compound & symmetry & theory & lightness L* & yellowness b* & least plasma energy over polarisations [eV] & ratio of the second-greatest to the greatest of the three principal plasma energies \\
\hline
triclinic Mo8 N1 O15 & P1, triclinic & r2SCAN meta-GGA & 52 & 0.0 & 1.88 & 0.89 \\